Calculated properties

Pb3Zr2O7 (No. 139) was studied in PBEsol, where its average volume per atom equals 14.9 Å³/atom.
Within PBEsol+D3(BJ), SnZnO2 (No. 11) is found to have an electron band mass of 0.39 m₀.
Within PBE, Sc2GaN3 (No. 15) is found to have an E_form of -1.22 eV/atom.
NbCr3C4 (No. 47) (in the VCr3C4 lattice) was studied in PBE, where its average nearest-neighbor distance ⟨d_NN⟩ equals 2.009 Å and its ⟨d⟩ from the Nb site to its 6 NNs equals 2.104 Å.